Simulation summary

β-Ga2O3 (C2/m), Be on Ga's site next to Fe on Ga's site, charge +1, at a 4-fold site of Ga and a 6-fold site of Ga, C1 symmetry
functional: PBEsol at r2SCAN's lattice
interatomic distance d_Be–O from the defect Be, averaged over 3 adjacent O atoms: 1.590 Å